compound  symmetry  functional  energy of formation [eV/atom]
Sr2Zr3O8  C2/m  r²SCAN+D3(BJ)-ATM  -3.60
BiAsTe3  P21/m  r2SCAN  -0.08